Computed values

cubic TiMg₆O₈ in #225 by DFT-r2SCAN -> slope of the VB edge energy vs. temperature at room temperature in a fixed cell 0.24 meV/K, VBM ZPR (fixed lattice) 367 meV, VBM renormalization at room temperature without thermal expansion 395 meV
Ca2MgMoO6 in P21/c by DFT-r2SCAN -> shortest Mo–O distance 1.91 Å, shortest Mg–O distance 2.06 Å, shortest Ca–O distance 2.32 Å
ZnMo2O7 in P21 by DFT-r2SCAN -> elastic constant C11 40.2 GPa, elastic constant C12 4.5 GPa, elastic constant C13 -0.6 GPa, elastic constant C22 20.4 GPa, elastic constant C23 7.7 GPa, elastic constant C33 71.8 GPa
rhombohedral GaBiO₃ in #161 by DFT-r2SCAN -> electron polaron coupling constant α 1.76, electron polaron stabilization energy 110 meV, polaron-renormalized electron effective mass 0.77 m₀, average longitudinal optical (LO) phonon energy 61 meV
orthorhombic Sn₂BaS₅ in #56, conduction electrons by HSE06+SOC -> maximum S²σ/τ at room temperature for abs(S) ≥ 100 μV/K 2.6 ×10¹⁰ W/(m K² s), maximum S²σ/τ at 600 K for abs(S) ≥ 100 μV/K 7.2 ×10¹⁰ W/(m K² s)
rhombohedral neodymium oxide fluoride by DFT-r2SCAN -> average on-site harmonic force constant for neodymium 227 N/m, average on-site harmonic force constant for oxygen 164 N/m, average on-site harmonic force constant for fluorine 86 N/m
orthorhombic RuO₂F in #52, at 300 K by DFT-r2SCAN -> 50% thermal conductivity accumulation frequency 61 cm^-1, 90% thermal conductivity accumulation frequency 166 cm^-1
DyGaO3 in Pnma by DFT-r2SCAN -> phonon cut-off frequency ν_max 680 cm^-1, arithmetic mean of the phonon frequencies 340 cm^-1, θD (from mean phonon frequency) 651 K, maximum phonon gap 33 cm^-1, ZPVE 63.2 meV per atom, isochoric specific heat capacity (298 K) 0.348 J/g·K
BeCdSi2As4 in I-4 by r²SCAN+SOC -> undoped a-axis Seebeck coefficient at 900 K -148 uV/K, Seebeck coefficient along c at zero doping and T = 900 K -140 uV/K
orthorhombic AlErGe in #63, hole-type charge carriers by r²SCAN+SOC (remark: The undoped crystal's own electrons and holes change the coefficient by 10 μV/K or more up to 10²¹ per cm³ at 300 K, up to 10²¹ at 600 K and up to 10²¹ at 900 K, and the second set's often at heavier doping and lower temperature too. Those values hang on the overlap, and on giving electrons and holes the same relaxation time. r2SCAN can close a real gap) -> Seebeck coefficient S at T = 600 K and doping concentration 1e+18 cm⁻³ 11 uV/K, Seebeck coefficient S at T = 600 K and doping concentration 1e+19 cm⁻³ 11 uV/K, Seebeck coefficient S at T = 600 K and doping concentration 1e+20 cm⁻³ 11 uV/K, Seebeck coefficient S at T = 600 K and doping concentration 1e+21 cm⁻³ 11 uV/K
orthorhombic TaSr₃As₃O in #62 by r²SCAN and r²SCAN+rVV10 -> highest polar longitudinal optical phonon frequency 694 cm^-1
orthorhombic ScCu₃O₆ in #65 by DFT-r2SCAN -> root-mean-square displacement of copper atoms along a at 298 K 0.057 Å, rms displacement of Cu along the b axis at 298 K 0.057 Å, rms displacement of Cu along c at 298 K 0.067 Å, root-mean-square displacement of scandium atoms along a at 298 K 0.140 Å, rms displacement of Sc along the b axis at 298 K 0.071 Å, rms displacement of Sc along c at 298 K 0.059 Å